Ga2SeS (P-3m1), sheet, 4 layers by HSE06@PBE => EA 3.56 eV
hexagonal close-packed Ru, (10-10) slab, t_film = 9.3 Å by optB88-vdW => work function Φ 5.11 eV [observed: work function = 4.6 eV (single crystal, (10-10) face, recommended from several methods)]
KNaGe7 (P3m1), (11-20) surface, 6.3 Å film by GGA-PBE (remark: doubtful) => electronic density of states near the Fermi level (within about 0.2 eV) 0.172 states/eV per atom
MgZr2TiBi2 (Immm) by LDA (remark: doubtful: it includes the strain energy of another functional's geometry) => E_f -0.20 eV per atom
SiGeO4 (C2221) by GGA-PBE => mean Ge–neighbor distance (4 nearest neighbors) 1.754 Å
ordered WS0.5SeTe0.5 (P3m1), arsenic-on-selenium substitution (As_Se) (site 1 of 2), 1 in every 8 substituted by rev-vdW-DF2 => calculated largest spacing between adjacent energy levels near the Fermi level 0.294 eV, calculated HOMO-LUMO gap 0.000 eV
MoVS2Se2 (P3m1), neutral molybdenum monovacancy (v_Mo), supercell size: 24 atoms, reference: pure elements by PET-OMat-S (machine-learned potential) (remark: doubtful: it includes the strain energy of another functional's geometry) => defect formation energy 5.37 eV
Tl4V2O7 (P-3m1), (10-10) slab, t_film = 15.8 Å by HSE03 => ionization potential (IP) 6.14 eV